{"compound": "zinc-blende GaAs", "space_group": "#216", "system": "Pd_Ga defect, charge 0, spin 3/2, about Td symmetry, nucleus: As with 3 Ga at 2.45 Å and 1 Pd at 2.46 Å, 2.46 Å from the atom with the most spin, mean of 4 alike", "method": "HSE06 hybrid DFT", "remark": "the ground state is unsure", "⁷⁵As nuclear quadrupole coupling constant [MHz]": 19.8, "nuclear quadrupole coupling asymmetry η": 0.00, "site spin magnetisation (Voronoi-cell integration) [electrons]": 0.288, "s-orbital spin population in the atom's PAW sphere [electrons]": 0.012, "p-orbital spin population in the atom's PAW sphere [electrons]": 0.142, "d contribution to the site's PAW-sphere spin magnetisation [electrons]": 0.003}